Calculated properties

We ran r2SCAN+rVV10 on single Cs atom on freestanding pristine monolayer 1T-HfSe₂ (where it lands) (remark: the spin state depends on the k-mesh) and found that its Hirshfeld moment of Cs is 0.00 μB and its net spin moment is 1 μB.